Simulation summary

DFT-r2SCAN predicts that Gd5Lu3O12 (space group I212121) (at 300 K) has an a-axis lattice thermal conductivity of a single 100 nm grain of 4.9 W m⁻¹ K⁻¹, a lattice thermal conductivity along the b axis within a single 100 nm grain of 5.0 W m⁻¹ K⁻¹ and an intragranular κ_lat along the c axis (grain size 100 nm) of 4.8 W m⁻¹ K⁻¹.

r2SCAN+rVV10 gives GaPSe4 (space group I-4) (300 K) an a-axis lattice thermal conductivity of a single 100 nm grain of 2.0 W m⁻¹ K⁻¹, a lattice thermal conductivity along the b axis within a single 100 nm grain of 2.0 W m⁻¹ K⁻¹ and an intragranular κ_lat along the c axis (grain size 100 nm) of 2.9 W m⁻¹ K⁻¹.

r2SCAN+rVV10 gives indium monosulfide (space group P6_3/mmc) (600 K) an a-axis lattice thermal conductivity of a single 100 nm grain of 4.3 W m⁻¹ K⁻¹, a lattice thermal conductivity along the b axis within a single 100 nm grain of 4.3 W m⁻¹ K⁻¹ and an intragranular κ_lat along the c axis (grain size 100 nm) of 0.60 W m⁻¹ K⁻¹.

r2SCAN+U gives Cr2WF8 (space group P-1) (300 K) an a-axis lattice thermal conductivity of a single 100 nm grain of 3.2 W m⁻¹ K⁻¹, a lattice thermal conductivity along the b axis within a single 100 nm grain of 1.4 W m⁻¹ K⁻¹ and an intragranular κ_lat along the c axis (grain size 100 nm) of 2.0 W m⁻¹ K⁻¹.